LaPdAl11 (space group P-1); r²SCAN; density of states within about 0.4 eV of the Fermi level 0.405 states/eV per atom
HfZrTi6Ge4 (space group Amm2); r²SCAN; density of states within about 0.4 eV of the Fermi level 0.928 states/eV per atom; energy of mixing from ZrTi3Ge2 and HfTi3Ge2 in the I4mm structure 0.226 meV/atom
AlCo₂Nb₂ (space group C2/m, No. 12); HLE17; density of states within about 0.4 eV of the Fermi level 1.052 states/eV per atom
Ag₅Hg₄ (space group I4/mmm, No. 139); PBEsol; density of states within about 0.4 eV of the Fermi level 0.273 states/eV per atom
ruthenium (space group Fm3̄m, No. 225), Ni on a lattice site, 1/27 substitution; r²SCAN; density of states within about 0.4 eV of the Fermi level 1.008 states/eV per atom
Ca3Ni8In (space group R3m); LDA; density of states within about 0.4 eV of the Fermi level 0.892 states/eV per atom
vanadium disilicide (space group P3₂12, No. 153), Zn substituting for Si, 1/18 substitution; PBEsol; density of states within about 0.4 eV of the Fermi level 0.461 states/eV per atom
NiAs-type AlAs (space group P63/mmc); optB88-vdW+SOC; density of states within about 0.4 eV of the Fermi level 0.220 states/eV per atom